DFT results

With r²SCAN, we obtain for the substitutional Co-Mn pair (both on Cu sites) in copper [Fm-3m, #225] (supercell of 108 sites, pair 2.56 Å apart on sites 2.53 Å apart with 4 host neighbours in common, moments aligned parallel) (remark: not checked against measurements; a lower filling of the d orbitals may be missing) an energy of another magnetic state above this one, with antiparallel moments of 0.050 eV.